First-principles data

A surface O atom (bonded to Si, and to Si of the adsorbate; level with the adsorbate-free surface's top heavy atom) beside the adsorbed product of the step O-SiMe2(NMe2)* + N2H4 → O-SiMe2(NHNH2)* + HNMe2 (earlier: SiMe2(NMe2)2 binds at O-H and loses NMe2 as HNMe2) on (101) surface of α-cristobalite SiO2 with a single-silanol density of 4.9 nm⁻² (areal coverage of 0.61 per square nanometer) was studied in HSE06 ΔSCF on r2SCAN+rVV10 geometries (remark: its lab check passed, but had no case like this; the product may have lower forms), where its O 1s binding energy (referenced to the vacuum level of the adsorbate-free surface, calibrated to one measured line) equals 537.50 eV and its O 1s binding energy shift relative to the substrate peak equals -0.45 eV.